optB88-vdW//rev-vdW-DF2 gives atomic Al adsorbed on Al-terminated RuAl(100) precovered with 20.5 O per nm² (1.07 nm² cell) (remark: the same calculation in rev-vdW-DF2 missed its lab check on clean surfaces; the surface itself rearranges; an adsorbed state may be short-lived; the layer has a lower arrangement that the search missed; may include a further rebuilding of the surface) a formation energy relative to Al(s) of -2.75 eV and a ΔΔE_ads vs. clean surface (positive = weaker binding) of -3.43 eV.
PBEsol ΔSCF on r2SCAN+rVV10 geometries predicts that an S atom (bonded to H and C, and to 2 Ru of the surface) of intact adsorbed EtSH on clean Ru(0001) (coverage 0.99 per nm²) (remark: not checked against measurements; at best metastable, as a reacted form is lower) has a core-level S 2p3/2 binding-energy shift (relative to S bonded to H and C in gaseous EtSH, after adding the adsorbate-free surface's work function) of -0.02 eV.
HSE06 on r2SCAN geometries gives zirconium on an aluminum site at an antiphase domain boundary lying on (110) in AlAs (space group F-43m) (after sliding sideways from the ideal structure, charge +1) (remark: not checked against measurements) an E_seg at the site nearest the fault plane, negative for binding of 0.356 eV and a ΔE_seg (most favorable site near the fault, negative = segregation favored) of -0.109 eV.
hybrid DFT (HSE06) predicts that Sn_In-H complex near the a-HfO2/a-In3GaZn2O8 interface (6.6 Å into the amorphous In3GaZn2O8 from interface 1) (remark: one site in one model; not checked against measurements) has an energy released on binding a free H atom, with the Fermi level at the valence-band maximum of amorphous In3GaZn2O8 of 5.12 eV, an energy required to remove the H atom to a free atom, with the Fermi level at midgap of amorphous In3GaZn2O8 of 3.98 eV and an energy required to remove the H atom to a free atom, with the Fermi level at the CBM of amorphous In3GaZn2O8 of 2.85 eV.
HSE06 + Boltzmann transport with a constant mean free path predicts that KAu4In2 (space group I4/mcm) (r2SCAN structure) (remark: not checked against measurements) has an orbital magnetoresistance with the field perpendicular to the current (three-axis average, field × mean free path = 100 T nm) of 7.2 %, an orbital magnetoresistance with the field perpendicular to the current (three-axis average, field × mean free path = 1000 T nm) of 110 %, an ordinary (orbital) longitudinal magnetoresistance averaged over three axes at a field–mean-free-path product of 100 T nm of 4.1 % and an ordinary (orbital) longitudinal magnetoresistance averaged over three axes at a field–mean-free-path product of 1000 T nm of 44 %.
DFT (LDA) predicts that wurtzite Al0.75Sc0.25N with Be on 18.8% of the cation sites and compensating vacancies on 6.25% of the N sites (stress-free, one quasi-random Al27Sc12Be9N45 cell, single domain) (remark: the same calculation in r2SCAN+rVV10 missed its lab check) has a piezoelectric modulus d33 of 38.1 pm/V, a piezoelectric modulus d31 of -13.5 pm/V, a piezoelectric modulus d15 of -1.1 pm/V and a substrate-clamped piezoelectric response d33,f along c of 17.39 pm/V.
RPBE//r2SCAN+rVV10 predicts that the reaction O-H* + GaEt3 → O-GaEt2* + C2H6 (first ligand exchange) on hydroxylated wurtzite ZnO(0001) with 5.6 bridging OH/nm² (1.08 nm² cell) (remark: not checked against measurements; the polar slab has an unscreened field) has an adsorption energy before reaction (negative if bound) of 0.04 eV, an E_rxn (separated products vs. separated reactants) of -1.35 eV, a reaction energy for the lowest-energy site found, between separated reactants and separated products of -1.28 eV, a reaction energy ΔE, separated reactants → adsorbed products (before desorption) of -0.96 eV and an energy of desorption of the gaseous product of -0.38 eV.
r2SCAN with semicore states gives an O atom (bonded to 2 In and 2 Zn at 1.94 to 2.30 Å) in amorphous InZnO_x (In/Zn = 1/1) (defect-free, quenched sample 3) (remark: such values missed their lab check; a learned potential made the glass) a C_Q(¹⁷O) of 2.51 MHz.
PBEsol with a finer k-mesh on r2SCAN+rVV10 geometries predicts that the Ru/o-Hf0.5Zr0.5O2/Ru stack in short circuit ((111)-oriented Pca2_1 film, (0001)-oriented metal) (6 cation planes thick, ordered alloy, hcp Ru strained to fit the film, abrupt single-domain model, polarization counted from cubic fluorite, polarized from bottom to top, with one added H atom in the top electrode, one per 45 Å², neutral cell) (remark: not checked against measurements) has a formation energy of the added H (relative to H2 at 0 K, uncorrected) of -0.04 eV.
RPBE on rescaled rev-vdW-DF2 geometries gives substitutional Mg at the Ta site 1.3 Å below the Al-terminated Al3Ta(110) surface (remark: the same calculation in rev-vdW-DF2 missed its lab check on pure metals) a substitution energy of Mg for Ta relative to bulk Mg and bulk Ta of 1.24 eV and a segregation energy ΔE_seg referenced to a like site 4.0 Å beneath the surface (negative values favour this site) of -0.37 eV.
r2SCAN+rVV10 gives one NH3 molecule in CH2-bridged OSG (SiCOH) with CH2 at 25% of the bridging sites (modeled as Si32C16O48H32) (at one cell's lowest site, centred 2.53 Å from the nearest atom of the undisturbed glass, closest contact H to O 2.44 Å, at rest) (remark: the glass is a bond-switching model) a harmonic wavenumber ν̃ of the highest-frequency guest mode in a rigid glass matrix of 3560 1/cm, a 2nd highest harmonic vibrational wavenumber of the guest in the rigid glass of 3550 1/cm, a rigid-host harmonic frequency ω of guest mode 3 (in descending order of frequency) of 3430 1/cm, a harmonic wavenumber ν̃ of the 4th highest guest mode in a rigid glass matrix of 1640 1/cm, a harmonic wavenumber ν̃ of the 5th highest guest mode in a rigid glass matrix of 1630 1/cm and a harmonic wavenumber ν̃ of the 6th highest guest mode in a rigid glass matrix of 1040 1/cm.
r2SCAN on r2SCAN+rVV10 geometries gives the reaction Hf-O + H2O → Hf-OH + H-O of one molecule with one Hf-O bond in vitreous HfO2 (at one 2.2 Å bond picked as typical, with the attacked Hf bonded to 6 O, and the leaving O to 4 Hf at angles of 99°, 102° and 105° to the bond) (remark: barely checked against measurements; a learned potential made the glass; other bonds change too; probably about 0.2 eV too low, to judge by coupled cluster on molecules; the search is unsure in glasses with a metal; includes the molecule's move from another atom, where it may react more easily; the attacked bond doesn't fully break; a higher saddle may lie on the way) a barrier to reaction from the molecule's energetically most favourable state beside the bond of 3.02 eV.